DFT (PBEsol) gives HfSi2GeO8 (No. 71) a mean electron mass of 0.36 m_e.